Computed values

Compound	Symmetry	Method	Remark	Energy relative to the composition-weighted average of YB$_2$ and MgB$_2$ in their P6/mmm forms [meV per atom]
Y$_2$MgB$_6$	No. 166	LDA	doubtful: it includes the strain energy of another functional's geometry	33.28